Computed values

With r²SCAN, we obtain for tetragonal Cu2FeSiSe4 [I-42m] an E_form of -0.37 eV/atom. With r2SCAN+rVV10, we obtain for tetragonal BaTl2Pb [P4/mmm] (treated as non-magnetic) an E_form of -0.38 eV/atom. Calculations on Fe4Co3Al [R-3m] with GGA-PBE yield an E_form of -0.17 eV/atom. Calculations on hexagonal RbNiF4 [P-62m] with r2SCAN+U yield an E_form of -2.33 eV/atom. With r²SCAN, we obtain for tetragonal Cs2PdF7 [I4/mmm] an E_form of -2.05 eV/atom. Calculations on orthorhombic KNb2Se4 [Pnnm] with r2SCAN+rVV10 yield an E_form of -1.18 eV/atom. With r2SCAN+D4, we obtain for hexagonal YBiCl6 [P-6] an E_form of -1.93 eV/atom. Calculations on Rb2MgCdF6 [P4/mmm] with r²SCAN yield an E_form of -3.11 eV/atom. With r²SCAN, we obtain for BaInHO2 [P4/mmm] an E_form of -1.78 eV/atom. With GGA-PBE, we obtain for hexagonal elemental antimony (Sb) [P63/mmc] an E_form of 0.28 eV/atom. In experiments on Sb (amorphous, IV, explosive), the formation enthalpy is 2.54 kcal/mol (298 K, relative to crystalline Sb III). Calculations on rhombohedral CsPt2Se2 [R-3m] with HSEsol yield an E_form of -0.72 eV/atom. With GGA-PBE, we obtain for rhombohedral TlLuF4 [R-3m] an E_form of -3.25 eV/atom.